Formula & Space group & System & Method & Remark & Result & experiment \\
\hline
Ti3Mo5 & P4/mmm & - & r2SCAN meta-GGA & - & formation enthalpy -0.12 eV per atom & - \\
CrPt₃ & I4/mmm, No. 139 & spins parallel & DFT-LDA & - & magnetic moment 0.44 μB per atom & CrPt3 (Cu3Au type, Pm-3m): saturation moment per atom = 0.545 μB (0 K, ordered state) \\
Ge₂Ti & Pnma, No. 62 & on the lattice of WGe2 & r2SCAN meta-GGA & doubtful: a control may not isolate what it is meant to, or may not be quite as described & R(589 nm) 54.53 %; index of refraction n for 589 nm light 3.867; optical constant k at λ = 589 nm 3.215; index of refraction n for 193 nm light 1.454; optical constant k at λ = 193 nm 2.979 & - \\
Cl₂MnO₂Sn₂ & C2/m, No. 12 & spins parallel & rev-vdW-DF2 & - & maximum local spin moment 4.376 μB & - \\
Pu2C3-type C₃Y₂ & - & -2% uniaxial strain along [110] & PET-OMat-S (machine-learned potential) & - & strain energy Es 0.776 meV per atom; uniaxial stress (tension positive) -2.692 GPa & - \\
HfN₄VZr₂ & C2, No. 5 & spins ferromagnetic & OFR2 & - & calculated band gap 0.00 eV & - \\
TaVCo2 & P21/m & - & DFT (PBEsol) & - & electronic DOS in a window of about ±0.2 eV centered on the Fermi energy 0.735 states/eV per atom & - \\
AlCNb₂ MAX phase & - & - & rSCAN & doubtful: it includes the strain energy of another functional's geometry & formation enthalpy -0.66 eV per atom & - \\
CaS₂C₂O₆H₆ & R3̄, No. 148 & on the lattice of CaS2C2O6F6 & SOGGA & - & calculated minimum vertical band gap 4.806 eV & - \\
C30H10F6N2O4S2 & P21/c & - & HSE06+D3(BJ) & - & lowest zone-center optical phonon frequency (negative if imaginary) 25.09 cm^-1 & - \\
Cu₂Sn₂U & P4/nmm, No. 129 & - & rev-vdW-DF2 & - & magnetic moment 0.52 μB per atom & - \\
Zr2SnTiTe8 & C2/m & -1.5% biaxial strain in the (001) plane & r2SCAN+D3(BJ) & - & calculated band gap 0.00 eV & - \\
Cu₂Gd & Imma, No. 74 & +3% biaxial strain in the (001) plane, other dimensions held & DFT (PBEsol) & doubtful & strain energy Es 16.93 meV per atom & - \\
β-cristobalite O₂Si & I4̄2d, No. 122 & +4.5% shear strain between [100] and [001] & DFT-LDA & doubtful & direction-averaged hole mass mh (harmonic mean) 1.946 m0 & - \\
FeCSi & C2/m & on the lattice of FeBSi & PBEsol+DMFT & - & maximum dynamically screened moment of a d shell in the paramagnetic state 0.414 μB; largest instantaneous d-shell magnetic moment 1.694 μB; QP mass enhancement 1.533 & - \\
AgAl₄CuNiPt & Pmm2, No. 25 & - & SevenNet-l3i5 (machine-learned potential) & - & K0 115 GPa & - \\
L12 Fe₃Ga & Pm3̄m, No. 221 & - & DFT-LDA & - & electronic DOS in a window of about ±0.2 eV centered on the Fermi energy 0.648 states/eV per atom; average band velocity magnitude at EF 2.677 10⁵ m/s; degree of spin polarisation around EF 5.58 %; maximum local spin moment 2.227 μB & Fe3Ga (Fm-3m): ordered moment = 1.5 μB (for Fe, 298 K, site A) \\
Cl₆Mg₂Pb & P3̄1m, No. 162 & - & PET-MAD-S 1.6 (machine-learned potential) & - & K0 39 GPa & - \\
BiScZr & I4/mmm, No. 139 & - & MS2 & - & electronic DOS in a window of about ±0.2 eV centered on the Fermi energy 1.023 states/eV per atom & - \\
N₂ScZr & P4/mmm, No. 123 & - & HSE06 hybrid DFT & - & electronic DOS in a window of about ±0.2 eV centered on the Fermi energy 0.175 states/eV per atom; average band velocity magnitude at EF 10.80 10⁵ m/s & - \\
Ag₃Co₃NiRu & P1, No. 1 & P1 order with 43% unlike pairs & HSE06 hybrid DFT & doubtful: it includes the strain energy of another functional's geometry & energy difference ΔE with respect to the P1 arrangement having 40% dissimilar-atom pairs 11.12 meV per atom & - \\
L12 Pt3Ga & Pm-3m & - & HSE06 hybrid DFT & - & calculated band gap 0.00 eV & - \\
ordered TiGa₀.₅Al₁.₅ & R3̄m, No. 166 & on the lattice of Hf2GaAl3 & PET-MAD-S 1.6 (machine-learned potential) & - & K0 77 GPa & - \\
Co3RuAg6Cu6 & Pm & +0.5% uniaxial strain along [100] & r2SCAN meta-GGA & - & calculated band gap 0.00 eV & - \\
ordered Zr₀.₂₅Ti₀.₇₅S₂ & P2/m, No. 10 & - & rVV10 & - & mean atomic volume 21.1 A^3/atom & - \\
RhTa & P2₁/m, No. 11 & - & PET-OMat-S (machine-learned potential) & - & lowest zone-center optical phonon frequency (negative if imaginary) 68.57 cm^-1 & - \\
Cd₂Mg₄STe₅ & P3m1, No. 156 & - & DFT (PBEsol) & - & electronic DOS in a window of about ±0.4 eV centered on the Fermi energy 0.156 states/eV per atom & - \\
Cr₃Pt₄ & I4/mmm, No. 139 & - & r2SCAN meta-GGA & - & mean atomic volume 13.7 A^3/atom & - \\
PbGe3 & P-4m2 & - & PET-OMat-S (machine-learned potential) & - & single-crystal elastic constant C44 31.30 GPa; Poisson's ratio (Hill) 0.285; longitudinal wave speed cL in a polycrystal 3.539 km s⁻¹; transverse wave speed cT in a polycrystalline solid 1.939 km s⁻¹; Debye characteristic temperature from elastic data 210.6 K & - \\
Mo2PtNiSi2 & F-43m & - & DFT (PBEsol) & - & electronic DOS in a window of about ±0.4 eV centered on the Fermi energy 1.035 states/eV per atom; degree of spin polarisation around EF 6.51 %; maximum local spin moment 0.664 μB & - \\
TiMnCoSn & F-43m & - & HISS & - & Poisson's ratio (Hill) 0.218; longitudinal wave speed cL in a polycrystal 6.814 km s⁻¹; transverse wave speed cT in a polycrystalline solid 4.090 km s⁻¹; Debye characteristic temperature from elastic data 568.0 K & - \\
SiV₇ & I4/mmm, No. 139 & - & MACE-MPA-0 (machine-learned potential) & - & formation enthalpy -0.19 eV per atom & - \\